Computed values

Cd2ZnBe2SSe4 (Cm, no. 8), Cm chemical order, 67% hetero-pairs
functional: HSE06
calculated band gap E_g: 2.55 eV

Cr3TiC2N2 (C2/m, no. 12), same cell size and shape as HfCr3C2N2
functional: rMS-RPBEl
calculated band gap E_g: 0.00 eV

Pb4SbAsBr2 (I-4m2, no. 119), +1.5% isotropic strain within the (001) plane
functional: PBEsol
calculated band gap E_g: 0.00 eV

Ga2Zn3CdAg2S8 (P1, no. 1), +3% axial strain along [010] at fixed cross-section
functional: HSEsol
calculated band gap E_g: 2.45 eV